Within transition-state theory on RPBE//r2SCAN+rVV10, the ligand transfer F* + WCl6 → Cl* + WFCl5, which hands Cl to a top Si atom (originally bonded to 3 O and 1 F) on crystalline SiO2 in the α-cristobalite form, (101) face, with 4.9 F atoms/nm² (1.63 nm² cell) (remark: r2SCAN+rVV10 missed its lab check on barriers) is found to have a log10 of the rate per vacant site in s⁻¹ for barrier crossing from the gas phase, 1 Torr and 150 °C of -32.1, a log10 of the rate per vacant site in s⁻¹ for barrier crossing from the gas phase, 1 Torr and 250 °C of -26.0 and a log10 of the rate per vacant site in s⁻¹ for barrier crossing from the gas phase, 1 Torr and 350 °C of -21.8.